Calculated properties

tungsten silicide (WSi2) (space group Pnma) by r2SCAN+rVV10 => near-Fermi-level density of states (DOS, window half-width ≈ 0.4 eV) 0.092 states/eV per atom
Nb-Sn compound Nb7Sn (space group I4/mmm), -1.2% (110) biaxial strain by r²SCAN => mean atomic volume 18.3 Å³/atom